Calculated properties

compound; symmetry; case; functional; remark; top zone-centre optical mode [cm^-1]
Cu₂Pt; No. 12; -; PBEsol; without LO-TO splitting; 240
BiCuOTe; No. 129; -; PBEsol; without LO-TO splitting; 379
tetragonal YC2; I4/mmm; +1% biaxial strain in the (001) plane; r2SCAN; without LO-TO splitting; 1682
BaPtAu4; Cmmm; at 4 GPa; HISS; without LO-TO splitting; 183
Cu₂BaSrAs₂; No. 164; -; PET-OMat-S (machine-learned potential); without LO-TO splitting; 177
CuHg2InSe4; I-4; +1% biaxial strain in the (001) plane; SevenNet-0 (machine-learned potential); without LO-TO splitting; 186
In2B4As3Sb3; P3m1; -; PBEsol; without LO-TO splitting; 629
CGeSi₈; No. 160; -; PBEsol; without LO-TO splitting; 723